Crystal & Functional & Remark & Migration energy of the Zn–vacancy pair on Cu sites along [001] [eV] & Migration energy of the Zn–vacancy pair on Cu sites along [1-30] [eV] & Zn interstitial/interstitialcy migration energy, [001] direction [eV] \\
\hline
Zn diffusion along the Σ5 (310)[001] symmetric tilt grain boundary in fcc Cu & RPBE & the same calculation in r2SCAN missed its lab check & 0.58 & 0.68 & 0.45 \\